{"compound": "SnSeTe", "space_group": "P3m1, No. 156", "method": "rev-vdW-DF2", "remark": "doubtful: it relaxed to a cell whose proportions differ from the given one's by over 8%", "DOS near E_F (about ±0.2 eV) [states/eV per atom]": 0.555, "average electron speed at the Fermi level [10⁵ m/s]": 7.140}
{"compound": "magnesium gallium arsenide (Mg3GaAs)", "space_group": "Pm-3m, No. 221", "method": "PBE", "DOS near E_F (about ±0.2 eV) [states/eV per atom]": 0.601, "G_VRH [GPa]": 13.12, "aggregate Young's modulus Y (VRH) [GPa]": 34.82, "C11 [GPa]": 71.72, "C12 [GPa]": 14.31, "C44 [GPa]": 7.29}
{"compound": "V2PAsS6", "space_group": "Cm, No. 8", "method": "PBE+D3(BJ)", "DOS near E_F (about ±0.2 eV) [states/eV per atom]": 0.511, "spin polarization ratio near the Fermi energy [%]": 99.85, "largest on-site spin moment [μB]": 1.807}
{"compound": "TaCo intermetallic", "space_group": "P-6m2, No. 187", "method": "PBE", "DOS near E_F (about ±0.2 eV) [states/eV per atom]": 1.301, "average electron speed at the Fermi level [10⁵ m/s]": 2.815, "spin polarization ratio near the Fermi energy [%]": -21.88, "largest on-site spin moment [μB]": 0.806}
{"compound": "ZnPbF6", "space_group": "P4/mmm", "method": "PBE+D3(BJ)", "remark": "doubtful", "DOS near E_F (about ±0.2 eV) [states/eV per atom]": 0.336}
{"compound": "Ni5AuSn2 intermetallic", "space_group": "Amm2, No. 38", "system": "-4.5% uniaxial strain along [010], other dimensions held", "method": "LAK", "DOS near E_F (about ±0.2 eV) [states/eV per atom]": 0.477}
{"compound": "Ga3B2P3Sb2", "space_group": "R3m, No. 160", "method": "PBE", "remark": "doubtful: the k-mesh, or the interpolation on it, may be too coarse", "DOS near E_F (about ±0.2 eV) [states/eV per atom]": 0.109}
{"compound": "Nb4CN3", "space_group": "Cmmm", "method": "PBE", "DOS near E_F (about ±0.2 eV) [states/eV per atom]": 0.413}